Simulation summary

With transition-state theory on rev-vdW-DF2//r2SCAN+rVV10, we obtain for tetrakis(dimethylamido)hafnium adsorbed on a full inhibitor layer of HCOOH (bound by HCOOH + OH* → CHO2* + H2O; 4.1 per nm²), less one molecule per cell, on amorphous SiO2 with 4.1 OH per nm² (1.45 nm² cell, gas at 10 Pa) (remark: not checked against measurements; one patch of a glass that a learned potential made; the slab has a lower form; with estimated vibrations) a log₁₀ of the equilibrium fractional surface coverage of the undissociated molecule at 250 °C, reactions excluded of -11.2.
With transition-state theory on r2SCAN+rVV10, we obtain for Hf(NO3)4 adsorbed on a full inhibitor layer of acetylacetone (enol) (bound by Hacac → C5H7O2* + ½ H2; 2.7 per nm²) on clean tungsten (110) surface (10 Pa gas pressure, 1.48 nm² cell) (remark: not checked against measurements; with estimated vibrations) a log₁₀ of the equilibrium fractional surface coverage of the undissociated molecule at 250 °C, reactions excluded of -6.7.
With transition-state theory on rev-vdW-DF2//r2SCAN+rVV10, we obtain for bis(ethylcyclopentadienyl)ruthenium adsorbed on a full inhibitor layer of 1,2,4-triazole (bound by triazole + NH2* → C2H2N3* + NH3; 3.4 per nm²), less one molecule per cell, on amorphous Si<sub>3</sub>N<sub>4</sub> surface with 4.3 NH<sub>2</sub> nm⁻² and 4.3 NH nm⁻² (10 Pa gas pressure, 1.16 nm² cell) (remark: not checked against measurements; one patch of a glass that a learned potential made; the slab has a lower form; with estimated vibrations) a log₁₀ of the equilibrium fractional surface coverage of the undissociated molecule at 250 °C, reactions excluded of -5.9.
Calculations on tetrakis(dimethylamido)hafnium adsorbed on a full inhibitor layer of ethanethiol (bound by EtSH → C2H5S* + ½ H2; 6.3 per nm²), less one molecule per cell, on bare Ru(0001) (1.57 nm² cell, gas at 10 Pa) with transition-state theory on rev-vdW-DF2//r2SCAN+rVV10 (remark: not checked against measurements; with estimated vibrations) yield a log₁₀ of the equilibrium fractional surface coverage of the undissociated molecule at 250 °C, reactions excluded of -10.8.
With transition-state theory on r2SCAN+rVV10, we obtain for benzoic acid adsorbed on clean molybdenum (110) surface (10 Pa gas pressure, 1.12 nm² cell) a log₁₀ of the equilibrium fractional surface coverage of the undissociated molecule at 250 °C, reactions excluded of 0.0.
With transition-state theory on r2SCAN+rVV10, we obtain for isopropoxodimethylaluminium adsorbed on a full inhibitor layer of acetylacetone (enol) (bound by Hacac + OH* → C5H7O2* + H2O; 3.6 per nm²), less one molecule per cell, on OH-terminated amorphous Al<sub>2</sub>O<sub>3</sub> (7.2 OH nm⁻²) (10 Pa gas pressure, 1.11 nm² cell) (remark: not checked against measurements; a better pose may have been missed; one patch of a glass that a learned potential made; the slab has a lower form; with estimated vibrations) a log₁₀ of the equilibrium fractional surface coverage of the undissociated molecule at 250 °C, reactions excluded of -3.6.